Q: What does PBEsol+SOC + Landauer transport give for B at the symmetric Σ9 (221)[1-10] tilt GB in Ir (fcc) (at interstitial sites, 4.51 atoms nm⁻² of solute) (remark: the same calculation in r2SCAN missed its lab check on pure metals' clean boundaries; may not be converged)?
A: The ΔγGB (specific resistance change from the clean GB) is 0.020 fΩ m², the areal resistance is 0.692 fΩ m², the mean reflection coefficient for electrons is 56.5 % and the ballistic Landauer conductance per unit area is 0.8159 ×10¹⁵ S/m².

Q: What does PBEsol + Landauer transport give for Al at the Σ5 (210)[001] symmetric tilt grain boundary in fcc Rh (substituting for Rh, 1.24 solute atoms per nm²) (remark: the same calculation in r2SCAN missed its lab check on pure metals' clean boundaries; may not be converged)?
A: The ΔγGB (specific resistance change from the clean GB) is 0.074 fΩ m², the areal resistance is 0.391 fΩ m², the mean reflection coefficient for electrons is 47.8 % and the ballistic Landauer conductance per unit area is 1.222 ×10¹⁵ S/m².

Q: What does r²SCAN + Landauer transport give for B impurity at the hcp Ru (10-12)[1-210] symmetric tilt GB (at interstitial sites, 5.84 atoms nm⁻² of solute) (remark: this method missed its lab check on pure metals' clean boundaries; the solute changed the boundary's structure; may not be converged)?
A: The ΔγGB (specific resistance change from the clean GB) is 0.018 fΩ m², the areal resistance is 0.562 fΩ m², the mean reflection coefficient for electrons is 49.5 % and the ballistic Landauer conductance per unit area is 0.8802 ×10¹⁵ S/m².

Q: What does r²SCAN + Landauer transport give for interstitial C at the Σ5 (310)[001] symmetric tilt grain boundary in CsCl-type RuAl (3.55 solute atoms per nm²) (remark: this method missed its lab check on pure metals' clean boundaries; the solute changed the boundary's structure; may not be converged)?
A: The ΔγGB (specific resistance change from the clean GB) is -0.32 fΩ m², the areal resistance is 2.08 fΩ m², the mean reflection coefficient for electrons is 73.0 % and the ballistic Landauer conductance per unit area is 0.3519 ×10¹⁵ S/m².

Task: estimate the r²SCAN + Landauer transport result for oxygen interstitial in the asymmetric 61.9° (1 -5 5)/(-7 -1 1) coincidence boundary (Σ17) of bcc molybdenum (MLIP stability rank 38/60 (rank 1 most stable), solute coverage 0.71 atoms/nm²) (remark: this method missed its lab check on pure metals' clean boundaries; may depend on the cell's size).
Answer: ΔγGB (specific resistance change from the clean GB) 0.039 fΩ m², areal resistance 0.991 fΩ m², average electron reflection coefficient, incident from the (1 -5 5) grain 53.1 %, average electron reflection coefficient, incident from the (-7 -1 1) grain 55.7 % and ballistic Landauer conductance per unit area 0.5485 ×10¹⁵ S/m²

Q: What does LAK + Landauer transport give for a (011) twin grain boundary in MnP-type NiSi decorated with interstitial B atoms (number of solute atoms per unit GB area = 3.01 nm⁻²) (remark: the same calculation in r2SCAN missed its lab check on pure metals' clean boundaries; may not be converged)?
A: The ΔγGB (specific resistance change from the clean GB) is 0.54 fΩ m², the areal resistance is 2.43 fΩ m², the mean reflection coefficient for electrons is 57.6 % and the ballistic Landauer conductance per unit area is 0.2374 ×10¹⁵ S/m².

Q: What does PBEsol + Landauer transport give for H at the grain boundary of a Σ5 (001) twist bicrystal of fcc Cu (at interstitial sites, 1.56 atoms nm⁻² of solute) (remark: the same calculation in r2SCAN missed its lab check on pure metals' clean boundaries; may not be converged)?
A: The ΔγGB (specific resistance change from the clean GB) is 0.030 fΩ m², the areal resistance is 0.190 fΩ m², the mean reflection coefficient for electrons is 17.4 % and the ballistic Landauer conductance per unit area is 0.9166 ×10¹⁵ S/m².

Q: What does LAK + Landauer transport give for W substituting for Al at the Σ5 (310)[001] symmetric tilt grain boundary in CsCl-type NiAl (1.29 solute atoms per nm²) (remark: the same calculation in r2SCAN missed its lab check on pure metals' clean boundaries; may not be converged)?
A: The ΔγGB (specific resistance change from the clean GB) is 0.365 fΩ m², the areal resistance is 0.960 fΩ m², the mean reflection coefficient for electrons is 48.9 % and the ballistic Landauer conductance per unit area is 0.5098 ×10¹⁵ S/m².

Task: estimate the r²SCAN + Landauer transport result for the (131) twin boundary in C54 TiSi2 decorated with F interstitials (areal solute density 1.37 atoms/nm², lattice parameters ordered a < b < c) (remark: this method missed its lab check on pure metals' clean boundaries; may not be converged).
Answer: ΔγGB (specific resistance change from the clean GB) -0.070 fΩ m², areal resistance 1.87 fΩ m², mean reflection coefficient for electrons 53.9 % and ballistic Landauer conductance per unit area 0.2876 ×10¹⁵ S/m²

Task: estimate the PBEsol + Landauer transport result for Cl substituting for Si at the Σ3 (112)[1-10] symmetric tilt grain boundary in fluorite CoSi2 (number of solute atoms per unit GB area = 0.96 nm⁻²) (remark: the same calculation in r2SCAN missed its lab check on pure metals' clean boundaries; may not be converged).
Answer: ΔγGB (specific resistance change from the clean GB) -0.37 fΩ m², areal resistance 1.24 fΩ m², mean reflection coefficient for electrons 50.3 % and ballistic Landauer conductance per unit area 0.4064 ×10¹⁵ S/m²